Simulation summary

With r²SCAN, we obtain for the (101) surface of Cs2Ga3 (I4/mmm) (17.3 Å film) a surface energy of 0.14 J/m2.

With HSE, we obtain for AlNiCoNb(110) surface (F-43m) (4.2 Å film) (remark: doubtful: it includes the strain energy of another functional's geometry) a surface energy of 2.21 J/m2.

Calculations on the (010) surface of Y6PSe3S2 (C2/m) (17.7 Å film) with PET-OMat-S (machine-learned potential) yield a surface energy of 0.79 J/m2.

Calculations on molybdenum disilicide(001) surface (Pnma) (4.2 Å film) with PET-OMAD-S (machine-learned potential) yield a surface energy of 2.70 J/m2.

With Stillinger-Weber (force field), we obtain for HgCd2S2Te(100) surface (I-4m2) (10.8 Å film) a surface energy of 0.68 J/m2.

With HSE, we obtain for Ti2Zr2HfN5(110) surface (I4mm) (4.4 Å film) (remark: doubtful: it includes the strain energy of another functional's geometry) a surface energy of 1.47 J/m2.

Calculations on the (110) surface of Ni4Zn (I4/m) (11.7 Å film) with HSE (remark: doubtful: it includes the strain energy of another functional's geometry) yield a surface energy of 1.72 J/m2.

With GGA-PBEsol, we obtain for the (100) surface of RbCrI3 (C2/m) (20.4 Å film) a surface energy of 0.09 J/m2.

Calculations on In5N2PAs2(11-20) surface (R3m) (7.9 Å film) with r2SCAN+SOC (remark: doubtful: it includes the strain energy of another functional's geometry) yield a surface energy of 0.42 J/m2.

With r²SCAN, we obtain for the (001) surface of Sn3AsTe2 (C2/m) (6.6 Å film) a surface energy of 0.27 J/m2.

With optPBE-vdW, we obtain for the (11-20) surface of FeCo3Ni3 (R3m) (6.1 Å film) (remark: doubtful: it includes the strain energy of another functional's geometry) a surface energy of 2.39 J/m2.

Calculations on magnesium sulfide(10-10) surface (P6_3mc) (3.5 Å film) with r2SCAN+D3(BJ) (remark: doubtful: it includes the strain energy of another functional's geometry) yield a surface energy of 0.95 J/m2.

With HSE03, we obtain for NbZr2Hf2N5(110) surface (I4mm) (4.5 Å film) (remark: doubtful: it includes the strain energy of another functional's geometry) a surface energy of 1.53 J/m2.

Calculations on Al2GaP2Sb(010) surface (Cm) (4.0 Å film) with r²SCAN yield a surface energy of 0.62 J/m2.

With HSE, we obtain for Co2FeB(010) surface (Pnma) (16.3 Å film) (remark: doubtful: it includes the strain energy of another functional's geometry) a surface energy of 2.29 J/m2.

With GGA-PBEsol, we obtain for the (11-20) surface of La2AgIn3 (P3m1) (4.9 Å film) a surface energy of 1.06 J/m2.